With RPBE on r2SCAN+rVV10 geometries, we obtain for a hexagonal wurtzite AlN(0001) slab between the Ti-terminated (111) surfaces of two TiN electrodes shorted together (10 cation planes thick, rock-salt TiN strained to fit the film, abrupt single-domain model) (remark: not checked against measurements; sensitive to spin) an electric field in the film perpendicular to the interfaces (positive in the polarisation direction) of 1.6 MV/cm.